DFT results

Formula & Symmetry & System & Functional & Remark & Result \\
\hline
fluorinated (-111) facet of m-HfO2 (θ_F = 18.3 nm⁻²) & - & O atom (bonded to Mo, and to Hf of the surface) of intact adsorbed MoO2Cl2, coverage 0.76 per nm² & r2SCAN on r2SCAN+rVV10 geometries & the surface is metastable, as it has a lower form; a bond of the surface opens & O Bader charge (ground state) -0.97 e; Bader charge on core-ionised O, counting the hole's positive charge -0.64 e; Bader electrons gained by the adsorbate upon core-hole creation (overestimates the charge transfer) 0.16 \\
α-quartz silica & P3221 & native O interstitial, charge 0 & r2SCAN & - & net atomic charge from Bader analysis for one O atom 0.0 Å from the center of the defect -0.80 e; net atomic charge from Bader analysis for one O atom 1.5 Å from the center of the defect -0.85 e; net atomic charge from Bader analysis for one Si atom 1.7 Å from the center of the defect 3.22 e; net atomic charge from Bader analysis for one O atom 2.5 Å from the center of the defect -1.60 e; net atomic charge from Bader analysis for one Si atom 2.5 Å from the center of the defect 3.21 e; avg. Bader charge (2 O sites, 2.7 Å from defect center) -1.61 e \\
a-InGaZnO4 (6.9 OH/nm²) & - & surface O atom (bonded to Ga and In, and to Mo of the adsorbate; 2.0 Å below the adsorbate-free surface's top heavy atom) beside intact adsorbed MoO2Cl2, coverage 0.86 per nm² & r2SCAN on r2SCAN+rVV10 geometries & one small patch, and a learned potential made the glass; the surface is metastable, as it has a lower form; partly dissociated, with a bond stretched by over 18%; at best metastable, as a reacted form is lower; a bond of the surface opens & O Bader charge (ground state) -1.15 e; Bader charge on core-ionised O, counting the hole's positive charge -0.75 e \\
hydroxylated α-Al2O3(0001), with 15.3 bridging OH per nm² & - & O atom (in C8H10O2Ru; bonded to C; one of 2 alike) of the adsorbed product of the step Ru(dmbd)(CO)3 → Ru(dmbd)(CO)2* + CO (dmbd = 2,3-dimethylbutadiene), coverage 0.73 per nm² & r2SCAN on r2SCAN+rVV10 geometries & the product may have lower forms & O Bader charge (ground state) -1.18 e; Bader charge on core-ionised O, counting the hole's positive charge -0.70 e; Bader electrons gained by the adsorbate upon core-hole creation (overestimates the charge transfer) 0.12; range of initial-state O 1s core-level shifts among like atoms (max − min) 0.07 eV \\
monoclinic zirconia & - & N dopant on an O site complexed with a F dopant on an O site, charge 0, on the O site with 3 Zr at 2.05 to 2.16 Å and the O site with 4 Zr at 2.15 to 2.27 Å & r2SCAN & - & avg. Bader charge (3 O sites, 3.1 Å from defect center) -1.30 e; net atomic charge from Bader analysis for one Zr atom 3.1 Å from the center of the defect 2.62 e; net atomic charge from Bader analysis for one O atom 3.3 Å from the center of the defect -1.35 e; net atomic charge from Bader analysis for one Zr atom 3.3 Å from the center of the defect 2.66 e; net atomic charge from Bader analysis for one O atom 3.9 Å from the center of the defect -1.35 e; net atomic charge from Bader analysis for one O atom 4.0 Å from the center of the defect -1.36 e \\